Task: estimate the r²SCAN result for TlAlTe2 in I4/mcm, tetragonal.
Answer: bulk modulus B 25 GPa

Task: estimate the HSE result for Mg7Si8O22(O2) in C2/m, monoclinic.
Answer: computed band-gap energy 5.68 eV